Calculated properties

When an O atom (bonded to 1 In, 1 Ga and 1 Zn; 2.52 Å from the defect) at interstitial H (charge +1; as a hydroxyl; nearest metals Zn at 2.2 Å, Ga at 2.4 Å, Zn at 2.6 Å, Zn at 2.7 Å and In at 2.7 Å) in a-InGaZnO4 obtained at a quenching rate of 270 K ps⁻¹ is calculated with LAK on r²SCAN geometries (remark: such values missed their lab check; a learned potential made the glass), the ¹⁷O C_Q is 6.28 MHz.